DFT results

[DFT-LDA] cubic BaZrO3 (space group Pm-3m), +1.2% uniaxial strain along [111]: effective mass of electrons = 0.47 m_e
[PET-OMAD-S (machine-learned potential)] orthorhombic Sc3BN4 (space group Amm2): average volume per atom = 10.9 Å^3/atom
[GGA-PBEsol] rhombohedral In3GaAl4O12 (space group R3): average volume per atom = 10.0 Å^3/atom
[PET-OMat-S (machine-learned potential)] tetragonal Ba2TiTaO6 (space group P4/mmm), -1% biaxial strain in the (100) plane: average volume per atom = 13.5 Å^3/atom